{"compound": "rhombohedral ZnSnSe2", "space_group": "No. 160", "system": "2D form, 1-layer", "method": "DFT-PBE", "calculated Eg [eV]": 1.32}